Computed values

C<sub>5</sub>H<sub>6</sub>O<sub>4</sub>S<sub>3</sub> (space group No. 15) by r2SCAN+rVV10 => number of electrons in occupied 2p states per C atom 2.3, barycentre of the filled part of the C 2p band referenced to the valence band edge E<sub>v</sub> -6.14 eV, number of electrons in occupied 1s states per H atom 0.5, barycentre of the filled part of the H 1s band referenced to the valence band edge E<sub>v</sub> -6.99 eV, number of electrons in occupied 2p states per O atom 4.6, barycentre of the filled part of the O 2p band referenced to the valence band edge E<sub>v</sub> -5.04 eV
YSc<sub>4</sub>As<sub>5</sub> (space group No. 71) by DFT-r2SCAN => CIE 1976 lightness 70, CIELAB a* (+ red, − green) 0.00, yellowness (b*) 1, C* 1
RbMgAsCl<sub>6</sub> (space group No. 149) by r2SCAN+rVV10 => n-type DOS effective mass 2.9 mₑ, N<sub>c</sub> at 300 K 1.2e+20 cm⁻³, energy separation to the next conduction band 0.23 eV, effective mass of a hole (m*<sub>h</sub>) 23 mₑ, hole density-of-states effective mass 26 mₑ, effective DOS N<sub>v</sub> (T = 300 K) 3.4e+21 cm⁻³
La<sub>2</sub>Pt<sub>12</sub>Ga<sub>7</sub> (space group No. 174) by DFT-r2SCAN => number of electrons in occupied 5d states per La atom 2.0, DOS-weighted average of E − E<sub>F</sub> over occupied La 5d states -3.16 eV, number of electrons in occupied 4f states per La atom 0.2, DOS-weighted average of E − E<sub>F</sub> over occupied La 4f states -2.24 eV, number of electrons in occupied 5d states per Pt atom 9.0, DOS-weighted average of E − E<sub>F</sub> over occupied Pt 5d states -3.48 eV